With PBEsol, we obtain for the band of the Si-O stretch of OH bonded to Si (mixed with the wag of CH2 bonded to C and Ru; motion of the slab's own bonds; the higher in wavenumber of 2 such; one mode per cell) at the reacting site after the step O-H* + Ru(EtCp)(dmpd) → O-Ru(dmpd)* + EtCpH (dmpd = 2,4-dimethylpentadienyl) on hydroxylated α-cristobalite SiO2(101) (single silanols, 4.9 OH/nm²) (in-plane cell area of 1.6 nm²) (remark: the product may have lower forms) an average bond length for the stretching mode of 1.632 angstrom.